Calculated properties

Within r2SCAN+rVV10//rev-vdW-DF2, the transfer of an hfac ligand from adsorbed RhO(hfac) to the Rh(111) surface to leave adsorbed RhO (hfac: hexafluoroacetylacetonate) (remark: the same calculation in rev-vdW-DF2 missed its lab check; the slab's lower magnetic state isn't used) is found to have a barrier height from the adsorbed reactant to the transition state of 0.73 eV.
Within optB88-vdW//rev-vdW-DF2, CHNH(ads) → CNH(ads) + H(ads) on the Ru(0001) surface (remark: the same calculation in rev-vdW-DF2 missed its lab check) is found to have a barrier height from the adsorbed reactant to the transition state of 0.80 eV.
the dissociation step *CH₃CH(CH₂)NC(CH₃)NCH(CH₃)CH₃ → *CH₃CH(CH₃)NC(CH₃)N + *CH₃CHCH₂ on the (110) facet of NiAl terminated by both Al and Ni was studied in RPBE//rev-vdW-DF2, where its barrier height from the adsorbed reactant to the transition state equals 0.94 eV.
MoO₂Cl₂(ads) → MoOCl₂(ads) + O(ads) on the Mo(321) surface was studied in RPBE//rev-vdW-DF2 (remark: it probably has a faster way to split), where its barrier height from the adsorbed reactant to the transition state equals 0.30 eV and its transition-state energy relative to the gas-phase reactant equals -3.85 eV.
Within optB88-vdW//rev-vdW-DF2, the reaction cyclo[CH(SiCl3)CHCHCHCH]* → (Cp)* + SiCl3* on Ni/Si-terminated NiSi(111) (remark: the same calculation in rev-vdW-DF2 missed its lab check) is found to have a barrier height from the adsorbed reactant to the transition state of 1.28 eV and a transition-state energy relative to the gas-phase reactant of -0.62 eV.
the reaction Cu(hfac)(vtms)* → Cu(vtms)* + hfac* on Al-terminated θ-CuAl2(001) (hfac: hexafluoroacetylacetonate, vtms: vinyltrimethylsilane, SiC5H12) was studied in rev-vdW-DF2 (remark: this method missed its lab check; the barrier may be too low, as DFT didn't follow the whole path; it probably has a faster way to split), where its barrier height from the adsorbed reactant to the transition state equals 0.12 eV and its transition-state energy relative to the gas-phase reactant equals -3.23 eV.
Within r2SCAN+rVV10//rev-vdW-DF2, the loss of one N(CH₃)₂ ligand from Al(N(CH₃)₂)2Br* to form Al(N(CH₃)₂)Br* and N(CH₃)₂* on aluminum-terminated Al₃Ti(110) (remark: the same calculation in rev-vdW-DF2 missed its lab check) is found to have a barrier height from the adsorbed reactant to the transition state of 0.91 eV and a transition-state energy relative to the gas-phase reactant of -2.12 eV.
Within RPBE//rev-vdW-DF2, SiHCl₃(ads) → SiCl₃(ads) + H(ads) on MoSi₂(112) (tetragonal, Si termination, O precoverage 12.1 nm⁻²) (1.24 nm² cell) (remark: the surface itself rearranges; the layer has a lower arrangement that the search missed; may include a further rebuilding of the surface; only an estimate, as no saddle converged; the reactant is unbound in this method, so this means little) is found to have a barrier height from the adsorbed reactant to the transition state of 1.34 eV.
Within r2SCAN+rVV10//rev-vdW-DF2, CH₃NH₂* -> CH₃NH* + H* on RhSi(011) with the MnP structure, Si-terminated, in the b < a < c setting (remark: the same calculation in rev-vdW-DF2 missed its lab check) is found to have a barrier height from the adsorbed reactant to the transition state of 0.89 eV and a transition-state energy relative to the gas-phase reactant of -0.73 eV.
Within optB88-vdW//rev-vdW-DF2, the reaction MoOCl2* → MoOCl* + Cl* on Si-terminated Mo5Si3(110) (remark: the same calculation in rev-vdW-DF2 missed its lab check; the barrier may be too low, as DFT didn't follow the whole path; the saddle is mainly another motion than the bond's breaking) is found to have a barrier height from the adsorbed reactant to the transition state of 0.78 eV.
CH₃N(ads) → CH₃(ads) + N(ads) on the W(110) surface was studied in r2SCAN+rVV10//rev-vdW-DF2 (remark: the same calculation in rev-vdW-DF2 missed its lab check), where its barrier height from the adsorbed reactant to the transition state equals 1.67 eV.
Within rev-vdW-DF2, surface decomposition of AlHCl* to AlCl* + H* on the Al termination of RuAl(100) (remark: this method missed its lab check) is found to have a barrier height from the adsorbed reactant to the transition state of 0.87 eV.
the breakup of adsorbed SiCl₂N(C(CH₃)(NCH(CH₃)₂))(CH(CH₃)₂) into surface-bound iPr-amd and SiCl₂ fragments on the Ni-terminated δ-Ni₂Si(100) slab (bulk axes b < a < c) (iPr-amd: N,N'-diisopropylacetamidinate) was studied in rev-vdW-DF2 (remark: this method missed its lab check), where its barrier height from the adsorbed reactant to the transition state equals 0.46 eV.
Within RPBE//rev-vdW-DF2, the reaction Al(dmap)(CH3)* → Al(CH3)* + dmap* on Ni(111) (dmap: 1-dimethylamino-2-propoxide) is found to have a barrier height from the adsorbed reactant to the transition state of 1.35 eV.
Within r2SCAN+rVV10//rev-vdW-DF2, the dissociation step *CH₃N(CH₂)CH₂ → *CH₃NCH₂ + *CH₂ on the (111) facet of Al₃Sc terminated by both Al and Sc (remark: the same calculation in rev-vdW-DF2 missed its lab check) is found to have a barrier height from the adsorbed reactant to the transition state of 1.24 eV.
the reaction cyclo[C(CF3)CHC(CF3)OSiO]* → SiOC(CF3)(CHC(CF3)(O))* on Ir(211) was studied in optB88-vdW//rev-vdW-DF2 (remark: the same calculation in rev-vdW-DF2 missed its lab check), where its barrier height from the adsorbed reactant to the transition state equals 0.59 eV.
Within RPBE//rev-vdW-DF2, ring-opening reaction of cyclo[CCCH₂CHCHCHCHCH]* to adsorbed CH₂CHCHCHCHCHCC over Cu(111) is found to have a barrier height from the adsorbed reactant to the transition state of 0.45 eV.
the dissociation of adsorbed SiH₃SiH₂SiH₂ into adsorbed SiH₃SiH₂ and SiH₂ on Si-terminated ZrSi₂(021) (lattice parameters c < a < b) was studied in optB88-vdW//rev-vdW-DF2 (remark: the same calculation in rev-vdW-DF2 missed its lab check), where its barrier height from the adsorbed reactant to the transition state equals 0.72 eV.
Within rev-vdW-DF2, the decomposition of adsorbed SiIN(C(CH₃)(NCH₃))(CH₃) to adsorbed N,N'-dimethylacetamidinate and adsorbed SiI over Si-terminated CoSi₂(111) (Me-amd: N,N'-dimethylacetamidinate) (remark: this method missed its lab check) is found to have a barrier height from the adsorbed reactant to the transition state of 1.01 eV.
the elementary step TiNCl₃* → TiNCl₂* + Cl* at the N/Ti-terminated (100) surface of TiN was studied in RPBE//rev-vdW-DF2, where its barrier height from the adsorbed reactant to the transition state equals 0.59 eV.
Within rev-vdW-DF2, surface decomposition of SiHI* to SiH* + I* on the Si termination of Mo₃Si(110) (remark: this method missed its lab check) is found to have a barrier height from the adsorbed reactant to the transition state of 0.06 eV.
the reaction Al(N(CH3)2)(acac)* → Al(acac)* + N(CH3)2* on Al/Rh-terminated RhAl(110) (acac: acetylacetonate) was studied in RPBE//rev-vdW-DF2, where its barrier height from the adsorbed reactant to the transition state equals 0.78 eV.
the reaction CH3N(C)CHCN(CH)CH3* → CH3N(C)CHCN(C)CH3* + H* on Co(0001) was studied in optB88-vdW//rev-vdW-DF2 (remark: the same calculation in rev-vdW-DF2 missed its lab check), where its barrier height from the adsorbed reactant to the transition state equals 0.30 eV.
Within optB88-vdW//rev-vdW-DF2, surface decomposition of SiHBr* to SiH* + Br* on the Si termination of TaSi₂(101̄2) (remark: the same calculation in rev-vdW-DF2 missed its lab check; the surface itself rearranges) is found to have a barrier height from the adsorbed reactant to the transition state of 0.61 eV.
SiBr₃N(CH₃)₂* → N(CH₃)₂* + SiBr₃* on Si-terminated tetragonal WSi₂(112) was studied in r2SCAN+rVV10//rev-vdW-DF2 (remark: the same calculation in rev-vdW-DF2 missed its lab check; the saddle is mainly another motion than the bond's breaking; further bonds break past the saddle), where its barrier height from the adsorbed reactant to the transition state equals 1.06 eV and its transition-state energy relative to the gas-phase reactant equals -0.06 eV.
the elementary step CH₃N(CH₂)CH₃* → CH₃N(CH₂)CH₂* + H* at the Al/Ir-terminated (110) surface of IrAl was studied in RPBE//rev-vdW-DF2, where its barrier height from the adsorbed reactant to the transition state equals 0.67 eV.
the surface reaction CH₃F* → CH₃* + F* on the Si-terminated IrSi(011) surface (axes b < a < c) was studied in optB88-vdW//rev-vdW-DF2 (remark: the same calculation in rev-vdW-DF2 missed its lab check; a structure isn't fully relaxed), where its barrier height from the adsorbed reactant to the transition state equals 0.40 eV and its transition-state energy relative to the gas-phase reactant equals 0.05 eV.
Within rev-vdW-DF2, the reaction Ti(CH3)2Cp2* → Ti(CH3)Cp2* + CH3* on Si-terminated C54-TiSi2(111) (remark: this method missed its lab check; the barrier may be too low, as DFT didn't follow the whole path) is found to have a barrier height from the adsorbed reactant to the transition state of 0.13 eV and a transition-state energy relative to the gas-phase reactant of -0.54 eV.
Within RPBE//rev-vdW-DF2, the surface reaction CH₂C(C)CH₂* → CH₂CC* + CH₂* on the N termination of ε-phase TaN(101̄1) is found to have a barrier height from the adsorbed reactant to the transition state of 1.43 eV.
Within r2SCAN+rVV10//rev-vdW-DF2, the splitting of surface-bound MoO₂(NH₃)Cl into surface-bound MoO₂(NH₃) and one chlorine adatom on the (001) face of beta-Mo₂N terminated by molybdenum and nitrogen (remark: the same calculation in rev-vdW-DF2 missed its lab check; the barrier may be too low, as DFT didn't follow the whole path) is found to have a barrier height from the adsorbed reactant to the transition state of 0.50 eV.
Within r2SCAN+rVV10//rev-vdW-DF2, the reaction Al(CH3)2Cl* → Al(CH3)2* + Cl* on Al-terminated γ-TiAl(110) precovered with 8.8 Cl per nm² (1.37 nm² cell) (remark: the same calculation in rev-vdW-DF2 missed its lab check on clean surfaces' barriers; the surface itself rearranges; the layer rearranges into a lower form than its reference; an adsorbed state may be short-lived; the barrier may be far too high, as the path may not begin at the reactant's lowest pose; counts from the reactant's rearranged layer; the search may have missed a lower arrangement of the layer; may include a further rebuilding of the surface; the layer is metastable; getting through the layer probably has a higher barrier; the slab's lower magnetic state isn't used) is found to have a barrier height from the adsorbed reactant to the transition state of 0.98 eV.
Within rev-vdW-DF2, the reaction Al(CH3CH(CH2)CH3)2(N(CH3)2)* → Al(CH3CH(CH2)CH3)2* + N(CH3)2* on Al-terminated Al3Ta(110) (remark: this method missed its lab check) is found to have a barrier height from the adsorbed reactant to the transition state of 0.73 eV and a transition-state energy relative to the gas-phase reactant of -1.37 eV.